First-principles data

[hybrid DFT (HSE06)] Mg2CdSe3 [#9]: lattice constant a = 7.365 Å, lattice constant b = 12.76 Å, lattice constant c = 7.372 Å, density = 4.049 g/cm³, mean distance to the nearest neighbour = 2.589 Å, β of the conventional cell = 109.5 °
[DFT (r2SCAN)] CuSbF6 (copper(I) hexafluoroantimonate) [#163], Ag_{Cu}, site fraction 1/6: lattice constant a = 5.199 Å, lattice constant c = 9.853 Å, mean distance from the doped site to its 6 nearest neighbours = 2.372 Å, change in volume per atom = 2.644 %
[DFT (r2SCAN)] KLaTi2O6 [P4/mmm], N substituting for O (site 2 of 3), 8.33% N: lattice constant a = 3.910 Å, lattice constant c = 7.895 Å, mean distance from the doped site to its 2 nearest neighbours = 2.037 Å, change in volume per atom = 0.932 %
[hybrid DFT (HSE06)] ordered Hg0.25Zn0.75Se0.75Te0.25 [#6]: lattice constant a = 7.259 Å, lattice constant b = 4.194 Å, lattice constant c = 7.280 Å, β of the conventional cell = 109.6 °
[DFT (PBEsol)] GeBiTe3 [#2], Ga_{Ge}, site fraction 1/6: lattice constant a = 4.225 Å, lattice constant b = 6.105 Å, lattice constant c = 11.94 Å, change in volume per atom = 0.734 %
[DFT (r2SCAN)] LaY3Po4 [#221], Bi_{Po} (next to 2 La and 4 Y), site fraction 1/16: lattice constant a = 6.425 Å, mean distance from the doped site to its 6 nearest neighbours = 3.135 Å, change in volume per atom = 0.030 %
[DFT (r2SCAN)] ordered ZnS0.5Se0.25Te0.25 [#82]: lattice constant a = 5.641 Å, lattice constant c = 11.26 Å
[DFT (r2SCAN)] antifluorite magnesium germanide [#225], Rh_{Mg}, dopant: Rh, 12.5%: lattice constant a = 6.275 Å, mean distance from the doped site to its 4 nearest neighbours = 2.591 Å, change in volume per atom = -4.238 %
[DFT (r2SCAN)] ordered In0.25Al0.75As0.25Sb0.75 [#38]: lattice constant a = 4.359 Å, lattice constant b = 8.687 Å, lattice constant c = 12.29 Å
[DFT (r2SCAN)] VCoSi [#166], Mn_{Co} (next to 2 Si and 6 V), dopant: Mn, 12.5%: lattice constant a = 3.737 Å, lattice constant c = 19.83 Å, mean distance from the doped site to its 8 nearest neighbours = 2.356 Å, change in volume per atom = 0.181 %
[DFT (PBEsol)] Mn2AlSi [#123], Sb_{Si}, site fraction 1/8: lattice constant a = 2.895 Å, lattice constant c = 5.625 Å, mean distance from the doped site to its 8 nearest neighbours = 2.493 Å, change in volume per atom = 2.278 %
[DFT (PBEsol)] K2HgTe2 [#12]: lattice constant a = 7.183 Å, lattice constant b = 7.034 Å, lattice constant c = 8.905 Å, density = 4.187 g/cm³, mean distance to the nearest neighbour = 2.968 Å, β of the conventional cell = 109.7 °
[DFT (r2SCAN)] Y3Pd2Al7 [#166]: lattice constant a = 5.487 Å, lattice constant c = 25.97 Å
[DFT (PBEsol)] CrIr3 [#221], Nb_{Ir}, dopant: Nb, 16.7%: lattice constant a = 3.808 Å, mean distance from the doped site to its 12 nearest neighbours = 2.693 Å, change in volume per atom = 2.552 %
[DFT (r2SCAN)] LaPdAuSn2 [P4/nmm]: lattice constant a = 4.662 Å, lattice constant c = 10.79 Å, density = 9.626 g/cm³, mean distance to the nearest neighbour = 2.821 Å, shortest distance between two atoms = 2.587 Å
[DFT (r2SCAN)] Mg4Pd3In [#123], Sn_{Mg}, site fraction 1/16: lattice constant a = 4.443 Å, lattice constant c = 7.006 Å, mean distance from the doped site to its 13 nearest neighbours = 2.982 Å, change in volume per atom = 0.851 %
[DFT (r2SCAN)] ordered Sn0.5Si3.5C [#8]: lattice constant a = 11.99 Å, lattice constant b = 3.625 Å, lattice constant c = 8.907 Å
[DFT (r2SCAN)] Sr2Ga3Al5 [C222], Ni substituting for Al (site 2 of 4), 1 in 15: lattice constant a = 6.146 Å, lattice constant b = 6.152 Å, lattice constant c = 11.10 Å, mean distance from the doped site to its 4 nearest neighbours = 2.460 Å, change in volume per atom = -2.579 %
[DFT (r2SCAN)] MgLaCu2Al [#119]: lattice constant a = 4.182 Å, lattice constant c = 11.31 Å, density = 5.326 g/cm³, mean distance to the nearest neighbour = 2.692 Å, shortest distance between two atoms = 2.506 Å
[DFT (r2SCAN)] Sc4TiN4 [#87]: lattice constant a = 7.016 Å, lattice constant c = 4.499 Å, density = 4.255 g/cm³, mean distance to the nearest neighbour = 2.129 Å, shortest distance between two atoms = 2.127 Å
[DFT (r2SCAN)] CaLaIrCu [#38]: lattice constant a = 4.124 Å, lattice constant b = 4.081 Å, lattice constant c = 11.18 Å, density = 7.676 g/cm³, mean distance to the nearest neighbour = 2.795 Å, shortest distance between two atoms = 2.586 Å
[hybrid DFT (HSE06)] Cs3MoO3F3 [#146], S_{O}, site fraction 1/9: lattice constant a = 6.780 Å, lattice constant c = 16.95 Å, mean distance from the doped site to its nearest neighbour = 2.256 Å, change in volume per atom = 3.839 %
[DFT (r2SCAN)] ordered Cd0.25Zn0.75S0.75Se0.25 [#156], Ga_{Cd} (next to 4 S), site fraction 1/8: lattice constant a = 3.919 Å, lattice constant c = 26.08 Å, mean distance from the doped site to its 4 nearest neighbours = 2.432 Å, change in volume per atom = -0.147 %
[DFT (r2SCAN)] Au2Ag [#139]: lattice constant a = 2.882 Å, lattice constant c = 12.59 Å